{"formula": "Al5Co", "sg": "P-3m1, no. 164", "case": "constrained to the PtAl5 lattice", "xc": "MS-PBEl", "density of states within about 0.2 eV of the Fermi energy [states/eV per atom]": 0.471, "near-E_F spin polarization [%]": -25.63, "largest atomic spin magnetic moment [μB]": 0.938}